compound & symmetry & case & theory & result \\
\hline
WAlSi & #43 & spin-orbit: if heavy & the Boltzmann equation for a metal (on r2SCAN's electron-phonon coupling, with PBEsol's spin-orbit correction) & electron-phonon resistivity ρ$_e$-ph at T = 300 K 34.10 μΩ-cm; phonon-limited resistivity at 300 K along the most conductive direction (r2SCAN, with any spin-orbit correction) 29.09 μΩ-cm; resistivity anisotropy ρ$_{max}$/ρ$_{min}$ (r2SCAN, with any spin-orbit correction) 1.45; electron mean free path λ (300 K) 5.5 nm; Drude relaxation time at 300 K (r2SCAN, with any spin-orbit correction) 12.8 fs; 300 K resistivity of 8-nm-wide square nanowires from r2SCAN, corrected for spin-orbit interaction where applicable 47.9 μΩ-cm \\
FeCo$_3$Al$_2$ & #164 & - & phonons alone in PBEsol, with the spins held in order, at 300 K & electron-phonon resistivity ρ$_e$-ph at T = 300 K 14.34 μΩ-cm; electron MFP for e-ph scattering ℓ$_e$-ph(300 K) 13.9 nm \\
LaHfRh & #139 & spin-orbit: if heavy & the Boltzmann equation for a metal (on r2SCAN's electron-phonon coupling, with PBEsol's spin-orbit correction) & electron-phonon resistivity ρ$_e$-ph at T = 300 K 50.82 μΩ-cm; phonon-limited resistivity at 300 K along the most conductive direction (r2SCAN, with any spin-orbit correction) 41.44 μΩ-cm; resistivity anisotropy ρ$_{max}$/ρ$_{min}$ (r2SCAN, with any spin-orbit correction) 2.24; electron λ$_{mfp}$ (300 K, r2SCAN, any SOC correction applied) 3.7 nm; Drude relaxation time at 300 K (r2SCAN, with any spin-orbit correction) 8.0 fs; 300 K resistivity of 8-nm-wide square nanowires from r2SCAN, corrected for spin-orbit interaction where applicable 57.7 μΩ-cm \\
Ca2HoZn3 & P4/mmm & spin-orbit: if heavy & phonons alone in r2SCAN, at 300 K & electron-phonon resistivity ρ$_e$-ph at T = 300 K 26.38 μΩ-cm; electron λ$_{mfp}$ (300 K, r2SCAN, any SOC correction applied) 5.3 nm \\
Nb$_2$VC$_2$ & #160 & spin-orbit: if heavy & phonons alone in r2SCAN, at 300 K & electron-phonon resistivity ρ$_e$-ph at T = 300 K 18.12 μΩ-cm; electron λ$_{mfp}$ (300 K, r2SCAN, any SOC correction applied) 6.9 nm \\
HfTi2C3 & P-3m1 & spin-orbit: if heavy & the Boltzmann equation for a metal (on r2SCAN's electron-phonon coupling, with PBEsol's spin-orbit correction) & electron-phonon resistivity ρ$_e$-ph at T = 300 K 14.01 μΩ-cm; phonon-limited resistivity at 300 K along the most conductive direction (r2SCAN, with any spin-orbit correction) 13.55 μΩ-cm; resistivity anisotropy ρ$_{max}$/ρ$_{min}$ (r2SCAN, with any spin-orbit correction) 1.05; electron λ$_{mfp}$ (300 K, r2SCAN, any SOC correction applied) 20.9 nm; Drude relaxation time at 300 K (r2SCAN, with any spin-orbit correction) 25.8 fs; 300 K resistivity of 8-nm-wide square nanowires from r2SCAN, corrected for spin-orbit interaction where applicable 45.5 μΩ-cm \\
TiMo4 & I4/m & spin-orbit: if heavy & phonons alone in r2SCAN, at 300 K & electron-phonon resistivity ρ$_e$-ph at T = 300 K 7.68 μΩ-cm; electron mean free path λ (300 K) 12.1 nm \\
ScTiN2 & I41/amd & spin-orbit: if heavy & phonons alone in r2SCAN, at 300 K & electron-phonon resistivity ρ$_e$-ph at T = 300 K 23.00 μΩ-cm; electron λ$_{mfp}$ (300 K, r2SCAN, any SOC correction applied) 4.8 nm \\
Ba$_2$Au$_3$Zn & #44 & spin-orbit: if heavy & the Boltzmann equation for a metal (on r2SCAN's electron-phonon coupling, with PBEsol's spin-orbit correction) & electron-phonon resistivity ρ$_e$-ph at T = 300 K 36.46 μΩ-cm; phonon-limited resistivity at 300 K along the most conductive direction (r2SCAN, with any spin-orbit correction) 30.86 μΩ-cm; resistivity anisotropy ρ$_{max}$/ρ$_{min}$ (r2SCAN, with any spin-orbit correction) 1.76; electron λ$_{mfp}$ (300 K, r2SCAN, any SOC correction applied) 5.8 nm; Drude relaxation time at 300 K (r2SCAN, with any spin-orbit correction) 8.6 fs; 300 K resistivity of 8-nm-wide square nanowires from r2SCAN, corrected for spin-orbit interaction where applicable 41.8 μΩ-cm \\
Fe13Ir3 & Pm-3m & - & phonons alone in PBEsol, with the spins held in order, at 300 K & electron-phonon resistivity ρ$_e$-ph at T = 300 K 15.91 μΩ-cm; electron MFP for e-ph scattering ℓ$_e$-ph(300 K) 7.3 nm \\
HfTaN & #164 & spin-orbit: if heavy & the Boltzmann equation for a metal (on r2SCAN's electron-phonon coupling, with PBEsol's spin-orbit correction) & electron-phonon resistivity ρ$_e$-ph at T = 300 K 52.19 μΩ-cm; phonon-limited resistivity at 300 K along the most conductive direction (r2SCAN, with any spin-orbit correction) 34.92 μΩ-cm; resistivity anisotropy ρ$_{max}$/ρ$_{min}$ (r2SCAN, with any spin-orbit correction) 1.99; electron λ$_{mfp}$ (300 K, r2SCAN, any SOC correction applied) 10.5 nm; Drude relaxation time at 300 K (r2SCAN, with any spin-orbit correction) 20.8 fs; 300 K resistivity of 8-nm-wide square nanowires from r2SCAN, corrected for spin-orbit interaction where applicable 79.5 μΩ-cm \\
NbNi$_2$B$_2$ & #12 & spin-orbit: if heavy & phonons alone in r2SCAN, at 300 K & electron-phonon resistivity ρ$_e$-ph at T = 300 K 30.91 μΩ-cm; electron λ$_{mfp}$ (300 K, r2SCAN, any SOC correction applied) 5.1 nm \\
MgSc$_2$S$_3$ & #71 & spin-orbit: if heavy & phonons alone in r2SCAN, at 300 K & electron-phonon resistivity ρ$_e$-ph at T = 300 K 39.49 μΩ-cm; electron λ$_{mfp}$ (300 K, r2SCAN, any SOC correction applied) 3.9 nm \\
Sc$_5$SiSe$_5$ & #8 & spin-orbit: if heavy & phonons alone in r2SCAN, at 300 K & electron-phonon resistivity ρ$_e$-ph at T = 300 K 29.61 μΩ-cm; electron λ$_{mfp}$ (300 K, r2SCAN, any SOC correction applied) 11.2 nm \\
YHf$_3$N$_4$ & #65 & spin-orbit: if heavy & the Boltzmann equation for a metal (on r2SCAN's electron-phonon coupling, with PBEsol's spin-orbit correction) & electron-phonon resistivity ρ$_e$-ph at T = 300 K 16.77 μΩ-cm; phonon-limited resistivity at 300 K along the most conductive direction (r2SCAN, with any spin-orbit correction) 16.28 μΩ-cm; resistivity anisotropy ρ$_{max}$/ρ$_{min}$ (r2SCAN, with any spin-orbit correction) 1.09; electron λ$_{mfp}$ (300 K, r2SCAN, any SOC correction applied) 5.8 nm; Drude relaxation time at 300 K (r2SCAN, with any spin-orbit correction) 5.6 fs; 300 K resistivity of 8-nm-wide square nanowires from r2SCAN, corrected for spin-orbit interaction where applicable 24.5 μΩ-cm \\
SrNi$_3$Ga$_2$ & #65 & spin-orbit: if heavy & phonons alone in r2SCAN, at 300 K & electron-phonon resistivity ρ$_e$-ph at T = 300 K 22.31 μΩ-cm; electron λ$_{mfp}$ (300 K, r2SCAN, any SOC correction applied) 5.8 nm \\
Zr$_4$GaGe$_7$ & #25 & spin-orbit: if heavy & phonons alone in r2SCAN, at 300 K & electron-phonon resistivity ρ$_e$-ph at T = 300 K 28.00 μΩ-cm; electron λ$_{mfp}$ (300 K, r2SCAN, any SOC correction applied) 11.9 nm \\
MgCoNi & #63 & - & phonons alone in PBEsol, with the spins held in order, at 300 K & electron-phonon resistivity ρ$_e$-ph at T = 300 K 13.30 μΩ-cm; electron MFP for e-ph scattering ℓ$_e$-ph(300 K) 14.0 nm \\
Sc$_2$AsSe & #166 & spin-orbit: if heavy & phonons alone in r2SCAN, at 300 K & electron-phonon resistivity ρ$_e$-ph at T = 300 K 18.94 μΩ-cm; electron λ$_{mfp}$ (300 K, r2SCAN, any SOC correction applied) 8.2 nm \\
inverse Heusler Fe$_2$CoAl & - & - & phonons alone in PBEsol, with the spins held in order, at 300 K & electron-phonon resistivity ρ$_e$-ph at T = 300 K 12.35 μΩ-cm; electron MFP for e-ph scattering ℓ$_e$-ph(300 K) 14.8 nm \\
HfFeCo$_4$ & #216 & - & phonons alone in PBEsol, with the spins held in order, at 300 K & electron-phonon resistivity ρ$_e$-ph at T = 300 K 26.62 μΩ-cm; electron MFP for e-ph scattering ℓ$_e$-ph(300 K) 11.0 nm \\